Calculated properties

HoNa2RbBr6 [C2, monoclinic] by r2SCAN+rVV10 => E_form -1.97 eV per atom
ZnLa2O2 [I4/mmm, tetragonal] by r2SCAN with the coupling to phonons => γ (r2SCAN, with SOC correction if any) 9.76 mJ/(mol K²)
MoZrN [P4/nmm, tetragonal] by r2SCAN meta-GGA => median-to-maximum ratio of the plasma frequencies along the three principal axes 1, total solar absorptance of a smooth, flat surface 48 %, visible light transmittance of a film 200 nm thick 0.00 %, localized surface plasmon resonance quality factor −ε1/ε2 at 555 nm 0.00, reflectivity R(λ = 555 nm) 40 %, reflectivity difference ΔR between polarisations at λ = 555 nm 4 points
CsCl-type GdAl [Pm-3m] by r2SCAN meta-GGA => elastic shear modulus 35 GPa, Young modulus 89 GPa
TeSeBr [P-1, triclinic] by r2SCAN+rVV10 => bulk modulus K 13 GPa
Zn3MgS4 [P-43m, cubic] by strained cells' levels (r2SCAN, without spin-orbit coupling) => conduction-band deformation potential 5.6 eV
Be2ZnTe3 [Imm2, orthorhombic], temperature: 300 by r2SCAN+rVV10 => r2SCAN-BTE phonon thermal conductivity at 300 K, maximised over all directions 25.44 W/(m·K), isotopically pure average lattice thermal conductivity at 300 K (r2SCAN, BTE) 23.87 W/(m·K), four-phonon scattering fraction for heat-carrying modes at 300 K from the Boltzmann transport equation with r2SCAN 8.0 %, mean free path above which phonons carry half of the heat at 300 K (Boltzmann transport, r²SCAN) 164.2 nm, κph,a (300 K, r2SCAN BTE) 19.02 W/(m·K), b-axis lattice thermal conductivity at 300 K from the Boltzmann transport equation with r2SCAN 25.44 W/(m·K)
Mg3Sc9O2 [P-3m1, trigonal] by r2SCAN+rVV10 => median-to-maximum ratio of the plasma frequencies along the three principal axes 1, total solar absorptance of a smooth, flat surface 46 %, visible light transmittance of a film 10 nm thick 34 %, localized surface plasmon resonance quality factor −ε1/ε2 at 1550 nm 0.07, reflectivity R(λ = 1550 nm) 64 %, reflectivity difference ΔR between polarisations at λ = 1550 nm 2 points
Fe2MnB4 [Immm, orthorhombic] by r2SCAN+rVV10 => average volume per atom 7.9 Å³/atom
Ta2Te9 [P-1, triclinic] by r2SCAN+rVV10 => bulk modulus K 19 GPa
Pt3Sr2Si5 [Ibam, orthorhombic] by r2SCAN meta-GGA => net magnetic moment μ 0.00 μB/atom
Hf2CN [R-3m] by optB86b-vdW => ρ_calc 13.22 g/cm³, energy relative to the most stable decomposition products 9 meV per atom, density of states at the Fermi level 0.23 per eV per atom
BeCa2N2 [I4/mmm, tetragonal] by r2SCAN, without spin-orbit coupling, over all directions => electron effective mass 0.37 m₀
BiAlB2O6 [R-3, rhombohedral] by HSEsol => net magnetic moment μ 0.00 μB/atom
GaScZnO4 [R3m, rhombohedral] by r2SCAN, for one domain at 0 K => magnitude of the longitudinal piezoelectric coefficient d33 along c 2.8 pC/N
RhMgP(10-11) surface [P-62m, hexagonal] by r2SCAN meta-GGA => surface energy γ 1.29 J/m^2
SnZnF4 [P-1, triclinic] by AMSET without the carriers' screening of phonons (r2SCAN's bands fitted to HSE06's, with spin-orbit coupling) => μn at 900 K from AMSET 2 cm²/Vs, (S²σ)_max (n-type, T = 900 K, AMSET) 1.8 μW/(cm K²), Seebeck coefficient calculated with AMSET at 900 K and an electron concentration of 10¹⁹ cm⁻³ -414 μV/K, peak dimensionless figure of merit for electron carriers at 900 K with an assumed phonon thermal conductivity κph 0.14, AMSET electron mobility along the second-best axis at 900 K 1 cm²/Vs, polar optical phonon scattering rate of electrons in the pure crystal at 900 K 1210.0 per ps
perovskite IrSrO3 by r2SCAN meta-GGA => ρ_calc 8.85 g/cm³, energy relative to the most stable decomposition products 51 meV per atom, E_coh per atom 5.28 eV per atom, density of states at the Fermi level 0.40 per eV per atom
AgLi3S2 [Ibam, orthorhombic], temperature: 300, mass of: Ag, mass: 27.0 by Boltzmann equation in r2SCAN+rVV10, with Ag's mass set to 27 => directionally averaged κL at 300 K from the r2SCAN phonon BTE with one element's mass altered 3.71 W/(m·K), largest eigenvalue of κ_lat (r2SCAN, phonon BTE, T = 300 K, one element's mass altered) 3.94 W/(m·K), lowest directional κL at 300 K (r2SCAN, phonon BTE, mass of one element altered) 3.48 W/(m·K), ratio of maximum to minimum directional lattice thermal conductivity at 300 K from the Boltzmann transport equation with r2SCAN and an altered atomic mass for one element 1.13, isotopically pure average lattice thermal conductivity at 300 K (r2SCAN, BTE, one element's mass changed) 3.75 W/(m·K), mean fractional linewidth ⟨Γ/ω⟩ at T = 300 K from the phonon BTE (r2SCAN, one element assigned a different mass) 3.16 %
InSbTe3 [Cmc21, orthorhombic] by HSE06 hybrid DFT => calculated energy band gap 1.03 eV
ScPtCu2 [I4/mmm], spin-orbit: if heavy by the bands' velocities (r2SCAN, with PBEsol's spin-orbit correction) => r2SCAN plasma energy including any spin-orbit correction 5.00 eV
Ca2LaGeN [P4/mmm] by r2SCAN meta-GGA => calculated energy band gap 0.00 eV
Na3As-type K3Sb by HSE06+D3 => calculated min. direct gap 1.12 eV, ρ_calc 2.52 g/cm³, energy relative to the most stable decomposition products 25 meV per atom; vs experimental value: band gap = 1.1 eV (α), density = 2.35 g/cm³ (hexagonal, calculated density)
ScIrGe [Pnma] by r2SCAN meta-GGA => net magnetic moment μ 0.00 μB/atom
PbRb2O2 [P-1, triclinic] by r2SCAN+rVV10 => net magnetic moment μ 0.00 μB/atom
Ga3Cu7Li2 [I4/mmm, tetragonal] by isotropic Eliashberg theory in PBEsol => isotropic Eliashberg Tc 0.1 K
Sc2SeS2 [Immm] by strained cells' levels (r2SCAN, without spin-orbit coupling) => conduction-band deformation potential 3.4 eV
Zn2GeSiP4 [I-4, tetragonal] by HSE06 hybrid DFT => E_form -0.34 eV per atom
ThSn2O6 [C2/m] by r2SCAN meta-GGA => ρ_calc 7.21 g/cm³, energy relative to the most stable decomposition products 80 meV per atom, E_coh per atom 5.84 eV per atom
WSi [P4/nmm, tetragonal], start: PBEsol by G0W0@PBEsol => electron lifetime at 2 eV (G0W0 on PBEsol) 13.1 fs, electron inelastic mean free path at 2 eV (G0W0 on top of PBEsol) 6.4 nm, G0W0/PBEsol hot-hole lifetime at 2 eV 15.0 fs, PBEsol+G₀W₀ inelastic mean free path (IMFP) of 2 eV holes 5.2 nm, electron inelastic mean free path at 5 eV (G0W0 on top of PBEsol) 2.1 nm
Cu2ZnSiS4 [Pmn21], temperature: 300, bands: hse06, doping: 19 by Boltzmann transport at a constant relaxation time (r2SCAN's bands fitted to HSE06's, with spin-orbit coupling) => thermopower at n = 10¹⁹ cm⁻³ and T = 300 K within the constant scattering time approximation -146 μV/K, electron inertial (conductivity) effective mass at 300 K for n = 10¹⁹ cm⁻³ 0.28 m₀, electron Fermi-surface complexity factor (carrier density 10¹⁹ cm⁻³, T = 300 K) 0.9, power factor S²σ at optimal electron doping at 300 K for a relaxation time of 10 fs 2.1 μW/(cm K²), doping-optimised n-type power factor along the most favourable axis at 300 K for a 10 fs scattering time 3.1 μW/(cm K²), peak σS² along the most favorable axis relative to σS² along the least favorable axis at equal n-type doping (300 K) 2.1
InHg8 [C2/m, monoclinic] by vdW-DF-cx => average volume per atom 24.4 Å³/atom